At the r²SCAN+rVV10//rev-vdW-DF2 level, cyclic C(CCH2)CCHCHCH adsorbed on Si-terminated NiSi2(111) (remark: the same calculation in rev-vdW-DF2 missed its lab check) shows an E_form using CH4 gas and H2 gas as references of 9.44 eV. At the r²SCAN+rVV10 level, siloxane-bridged α-quartz SiO2(0001) with 7.0 HBr/nm² adsorbed on the bare surface (1.44 nm² cell) (remark: a rebuilt layer, which a real surface needn't reach) shows a vacuum-referenced VBM of the slab's upper half of -7.06 eV and a conduction band minimum of the slab's upper half relative to vacuum of -3.19 eV. According to rev-vdW-DF2, the reaction Si(CH3)2(N(C(CH3)(NCH3))(CH3))* → Me-amd* + Si(CH3)2* on Cu(111) (Me-amd: N,N'-dimethylacetamidinate) (remark: not checked against measurements) has a ΔE_rxn (species adsorbed separately) of 0.56 eV. According to r2SCAN, an O atom (bonded to 2 Ga and 1 Zn; 3.87 Å from the defect) at interstitial H (charge +1; as a hydroxyl; nearest metals Zn at 2.2 Å, Zn at 2.4 Å, Ga at 2.4 Å, Zn at 2.5 Å and Zn at 2.5 Å) in amorphous 1:3:2 indium-gallium-zinc oxide (remark: such values missed their lab check; a learned potential made the glass) has a ¹⁷O QCC (C_Q) of 4.00 MHz and a η (EFG) of 0.10.